Crystal, Space group, Case, Functional, Result
SiGe7, P-4m2, at 8 GPa, r²SCAN, wavenumber of the lowest-lying optical phonon at the Brillouin zone centre (negative if imaginary) 68.98 cm⁻¹
ScSi2NbO8, "I-4m2, No. 119", -, PBEsol, "wavenumber of the lowest-lying optical phonon at the Brillouin zone centre (negative if imaginary) 128.9 cm⁻¹; orientationally averaged electronic relative permittivity εr,∞ 4.703; orientation-averaged phonon thermal conductivity at 300 K 14.79 W m-1 K-1; basal-plane (⊥ c) lattice thermal conductivity at T = 300 K 14.10 W m-1 K-1; c-axis phonon thermal conductivity κph at T = 300 K 16.18 W m-1 K-1; orientation-averaged phonon thermal conductivity at 300 K for isotopically pure material 14.82 W m-1 K-1"
Bi2S2Se, "R-3m, No. 166", +0.8% strain applied along the [1-100] axis, r2SCAN+D3(BJ), wavenumber of the lowest-lying optical phonon at the Brillouin zone centre (negative if imaginary) 41.96 cm⁻¹
RbAg5, P6/mmm, -, PET-MAD-S 1.6 (machine-learned potential), wavenumber of the lowest-lying optical phonon at the Brillouin zone centre (negative if imaginary) 52.01 cm⁻¹
In6AlP7, I-4m2, -, PET-MAD-S 1.6 (machine-learned potential), wavenumber of the lowest-lying optical phonon at the Brillouin zone centre (negative if imaginary) 43.88 cm⁻¹; orientation-averaged phonon thermal conductivity at 300 K 31.09 W m-1 K-1; basal-plane (⊥ c) lattice thermal conductivity at T = 300 K 36.41 W m-1 K-1; orientation-averaged phonon thermal conductivity at 300 K for isotopically pure material 31.22 W m-1 K-1
GaLiRb2F6, "Fm-3m, No. 225", -, r²SCAN, "wavenumber of the lowest-lying optical phonon at the Brillouin zone centre (negative if imaginary) 111.2 cm⁻¹; orientationally averaged electronic relative permittivity εr,∞ 2.186; n∞ (orientational average) 1.478; optical anisotropy Δn (ne − no) 0.000"
2H-TaS2, -, +3% strain applied along the [11-20] axis, rev-vdW-DF2, wavenumber of the lowest-lying optical phonon at the Brillouin zone centre (negative if imaginary) 26.45 cm⁻¹
GaMnInF6, "P312, No. 149", (0001) in-plane biaxial strain of -3%, HSE06, wavenumber of the lowest-lying optical phonon at the Brillouin zone centre (negative if imaginary) 48.27 cm⁻¹